[rev-vdW-DF2] GeH3Cl (Cmc2_1, orthorhombic): formation energy from the elements = -0.21 eV/atom
[r2SCAN] TiZn7 (Fm-3m): formation energy from the elements = -0.06 eV/atom
[PBEsol] ZrPdBi (F-43m, cubic): formation energy from the elements = -0.46 eV/atom
[r2SCAN] Ag3SnF7 (Cm, monoclinic): formation energy from the elements = -1.87 eV/atom
[r2SCAN+rVV10] Sr2Sb2O2S3 (C2/c): formation energy from the elements = -1.75 eV/atom
[r2SCAN] Ac3RuIr2Sn3 (P-62m, hexagonal): formation energy from the elements = -0.68 eV/atom
[rev-vdW-DF2] beta-TiCl3 (P63/mcm): formation energy from the elements = -1.80 eV/atom; vs expt.: TiCl3 (trigonal): formation enthalpy -721.7 kJ/mol (298 K)
[r2SCAN] K4SeS (P4/mmm, tetragonal): formation energy from the elements = -1.28 eV/atom
[HSE06+D3] Ag2HgTeI2 (Cmc2_1, orthorhombic): formation energy from the elements = -0.24 eV/atom
[HSE06] YGeSbO6 (P312, trigonal): formation energy from the elements = -2.23 eV/atom
[optB86b-vdW] Tl2SnGeI6 (R3, rhombohedral): formation energy from the elements = -0.47 eV/atom
[r2SCAN] Ag2ZrTeO6 (R-3, rhombohedral): formation energy from the elements = -1.60 eV/atom